DFT results

Calculations on Ca₂Cu₂OI₅ in C2/m (element: O) with the Bethe-Salpeter equation for an X-ray absorption spectrum (on r²SCAN's bands) yield a Bethe–Salpeter O 1s photoabsorption cross section at the lowest-energy peak of 5.07 Mb.